Simulation summary

MgCu2SnSe4 (space group I-4) by r2SCANh (remark: doubtful) -> computed widest gap near the Fermi level 0.949 eV
palmierite-type Sr3V2O8, substitutional Nb on the Sr site (10-fold site), 1 out of 6 by DD-r2SCANH (remark: doubtful) -> computed widest gap near the Fermi level 2.485 eV, computed gap between filled and empty levels 2.485 eV; vs lab value: undoped Sr3V2O8 (rhombohedral, R-3m): optical gap = 3.85 eV (fundamental absorption boundary, optical absorption)
O1-NiO2, substitutional Si on the O site, 1 out of 18 by HSE06+D3 -> computed widest gap near the Fermi level 1.790 eV, computed gap between filled and empty levels 1.790 eV
Mg2FeH6 (space group Fm-3m) by DFT (r2SCAN) -> computed widest gap near the Fermi level 2.444 eV, computed gap between filled and empty levels 2.444 eV
Sb4SeTe5, neutral Sb vacancy (next to 2 Se and 4 Te) in a sheet, simulation box of 20 atoms by r2SCAN+rVV10 -> computed widest gap near the Fermi level 0.560 eV, computed gap between filled and empty levels 0.000 eV
Ti2Ni-type Hf2Pt by hybrid DFT (HSE06) -> computed widest gap near the Fermi level 0.394 eV, computed gap between filled and empty levels 0.394 eV
KAcSeTe (space group R3m, #160) by hybrid DFT (HSE06) -> computed widest gap near the Fermi level 2.799 eV, computed gap between filled and empty levels 2.799 eV
Na2TiF6 (space group P-31m), neutral Na vacancy, 27-atom cell by r2SCAN+D3(BJ) -> computed widest gap near the Fermi level 5.057 eV, computed gap between filled and empty levels 0.000 eV